amorphous HfO2 surface at a coverage of 6.7 OH per nm², surface Hf atom (bonded to 6 O, and to O of the adsorbate; 3.7 Å below the adsorbate-free surface's top heavy atom) beside reacted HCHO (turned into CH3O2 (with OH from the slab, on Hf)), areal coverage of 0.84 per square nanometer
functional: r2SCAN on r2SCAN+rVV10 geometries
remark: one small patch, and a learned potential made the glass; other products may be lower
ground-state q_Bader(Hf): 2.67 e
Bader charge on core-ionised Hf, counting the hole's positive charge: 2.78 e